Computed values

Within PBEsol, CaFeMnGe2 (space group I-4m2, No. 119) is found to have a density of states N(E) averaged over approximately EF ± 0.2 eV of 0.559 states/eV per atom, a spin polarization near EF of -31.69 % and a maximum spin magnetic moment on a single atom of 2.216 μ_B.